DFT results

When the (001) surface of Pt8Ge [I4/mmm] (7.9 Å film) is calculated with r2SCAN meta-GGA, the WF is 5.53 eV.
When a thin (0001)-oriented layer of Ir₂In₃ (about 11 Å thick, with Cd for the outermost In) is calculated with rev-vdW-DF2, the WF is 4.18 eV.